First-principles data

* fcc Al Σ5(210)[001] STGB (Pb on a host site at the boundary), uniaxial tensile strain along the GB normal at 0 K with fixed transverse dimensions, one lead atom per 0.18 nm² of GB, bicrystal of 32 sites, 4.0 Å wide at its narrowest, 15 Å between GBs: DFT-PBEsol (remark: not checked against measurements) change in peak tensile stress relative to the pristine grain boundary -41.3 %